## PdCa$_{2}$O$_{4}$ (space group Pbam, orthorhombic), O self-interstitial
r2SCAN with HSE06 band edges results
remark: further charges may be stable
no-phonon line energy for hole trapping by the defect in charge state -1: 1.84 eV
lattice relaxation energy for hole capture by the -1 charge state: 1.52 eV

## (11-1) NbTiO$_{4}$ surface (space group Cm, monoclinic), top layer 3 O, then 2 Ti and, on the other side, top layer 3 O, then TiNb$_{2}$
DFT-r2SCAN results
surface energy averaged over both terminations: 0.99 J/m2
mean direction-averaged surface stress (tensile positive): -0.3 N/m

## InS (space group Pnnm), neutral In vacancy, In-rich
DFT-r2SCAN results
unrelaxed E$_{form}$: 4.63 eV
change in net magnetic moment: 1 μ_B

## (11-20) Zn$_{4}$MgS$_{5}$ surface (space group P3m1, trigonal), top layer Zn4MgS5, then Zn4MgS5, from the bulk band edges
DFT-HSE06 results
ionization potential: 6.69 eV

## BaZnCO$_{3}$F$_{2}$ (space group P6$_{3}$/m, hexagonal), vacancy on the F sublattice
DD-RSH-CAM results
remark: further charges may be stable
(0/+) defect level above the top of the valence band: 7.15 eV
(0/+) defect level below the bottom of the conduction band: 2.73 eV
(-/0) defect level above the top of the valence band: 7.25 eV
(-/0) defect level below the bottom of the conduction band: 2.62 eV

## α-NdB$_{3}$O$_{6}$, Zr on the Nd site
r2SCAN with HSE06 band edges results
remark: 4f levels left out
(0/+) defect level above the top of the valence band: 4.71 eV
(0/+) defect level below the bottom of the conduction band: 2.67 eV
(-/0) defect level above the top of the valence band: 5.75 eV
(-/0) defect level below the bottom of the conduction band: 1.63 eV
(2-/-) defect level above the top of the valence band: 5.89 eV
(2-/-) defect level below the bottom of the conduction band: 1.49 eV

## (001) Al$_{2}$Ag$_{3}$Ba surface (space group Cmcm, orthorhombic), top layer BaAg$_{3}$, then 2 Al and, on the other side, top layer 2 Al, then BaAg$_{3}$
DFT-r2SCAN results
surface energy averaged over both terminations: 0.99 J/m2
mean direction-averaged surface stress (tensile positive): 0.5 N/m

## Al$_{2}$GaSb$_{3}$ (space group Cc, monoclinic), small hole polaron
r2SCAN+rVV10 results
remark: no self-trapped carrier was found
trapping energy E$_{trap}$: 0.00 eV